First-principles data

With r2SCAN meta-GGA, we obtain for an O atom (bonded to 3 Ga and 1 Zn; 2.65 Å from the defect) at an O vacancy holding one H (charge +1; as H on metal; the missing O was bonded to 1 In, 2 Ga and 1 Zn; nearest metals Ga at 1.9 Å, Zn at 2.1 Å, In at 2.3 Å, Ga at 2.5 Å and Ga at 2.9 Å) in InGaZnO4 in the amorphous state (remark: not checked against measurements; a learned potential made the glass; without the cell's charged background, about 0.2 eV higher per unit of positive charge; with the core hole its sign may differ) an initial-state O 1s binding-energy shift (relative to its element's mean in the defect-free film) of 0.27 eV and an initial-state O 1s binding-energy shift (relative to the same atom without the defect) of 0.10 eV.